Computed values

## Y3Pd2Cd4 (No. 12)
TASK results
density of states within about 0.4 eV of the Fermi level: 0.403 states/eV per atom

## Ti2Pd3In (P-3m1)
PBEsol results
density of states within about 0.4 eV of the Fermi level: 0.955 states/eV per atom

## WMoRu5Co (No. 38), neutral point defect W(Mo), 32-atom simulation cell, with respect to the elemental phases
r²SCAN results
formation energy: -0.01 eV

## dizirconium silicide (Zr2Si) (No. 140), point defect Ba(Zr), 1/16 substitution
r2SCAN+rVV10 results
substitution energy: 4.13 eV